First-principles data

Task: estimate the PBEsol+U result for AgZnVO4 (space group I-4).
Answer: electron effective mass m* 0.80 m0

Q: What does r²SCAN give for W incorporated on the La sublattice (W_La) in rhombohedral MgLa₂GeO₆ (space group R3̄, #148) (1/6 substitution)?
A: The substitutional energy is 8.7 eV.